Computed values

Calculations on a Ga atom (bonded to 4 O; 3.00 Å from the defect) at an O vacancy holding one H (charge -1; as H on metal; the missing O was bonded to 1 In, 1 Ga and 1 Zn; nearest metals In at 2.0 Å, Zn at 2.0 Å, Ga at 2.0 Å, Ga at 3.0 Å and Zn at 3.7 Å) in low-density a-InGaZnO4 model with ρ = 4.75 g·cm⁻³ with HSE06 on r²SCAN geometries (remark: such values missed their lab check; a learned potential made the glass; it may ionize in a larger cell; metals trap two of the electrons, and in HSE06 such forms are almost never as stable as charge +1) yield a NQCC C_Q for Ga-71 of -14.5 MHz.